Calculated properties

| compound | space group | theory | result |
|---|---|---|---|
| tetragonal RuLaAsN | P4/nmm | DFT (r2SCAN) | interband ε_2 at 3 eV 9.3; interband ε_2 at 5 eV 8.5 |
| Mg6GaBi3 | Pbam | r2SCAN+rVV10 | average QTAIM atomic volume of Mg 8.7 Å³; average QTAIM atomic volume of Ga 43.2 Å³; average QTAIM atomic volume of Bi 54.5 Å³ |
| rhombohedral intermetallic Ba₂NiIrGa₆ | R3̄m | DFT (r2SCAN) | shear modulus 37.3 GPa; Young's modulus E 96.4 GPa; lateral contraction ratio ν 0.29; calculated density 7.28 g cm⁻³; inverse volume compressibility 77.9 GPa; A_U 1.5 |
| tetragonal lead mercury fluoride PbHgF₄ | I4/mcm | DFT (r2SCAN) | conduction-band effective mass 0.60 m₀ |
| orthorhombic intermetallic Y₂RhAuIn₄ | Amm2 | DFT (r2SCAN) | occupation n_5s per In atom 1.1; E_F-referenced center of mass of the occupied In 5s partial DOS -6.06 eV; occupation n_5p per In atom 2.3; E_F-referenced center of mass of the occupied In 5p partial DOS -2.94 eV |
| MnPd6Cu2 | C2/m | DFT (r2SCAN) | occupation n_3d per Mn atom 5.4; E_F-referenced center of mass of the occupied Mn 3d partial DOS -2.84 eV; occupation n_4d per Pd atom 9.4; E_F-referenced center of mass of the occupied Pd 4d partial DOS -2.61 eV; occupation n_3d per Cu atom 9.8; E_F-referenced center of mass of the occupied Cu 3d partial DOS -2.09 eV |
| cubic strontium manganese aluminum oxide Sr₂MnAlO₆ | Fm3̄m | r2SCAN+U | R(450 nm) 16 %; R(550 nm) 11 %; R(633 nm) 8 %; R(650 nm) 8 % |
| Th3P4-type Th₃As₄ | - | r2SCAN+rVV10 shifted to the HSE06 gap | direct-transition absorption coefficient α(589 nm) 34 per μm; ideal solar cell efficiency for a 0.5 μm thick absorber with direct absorption only 15.9 % |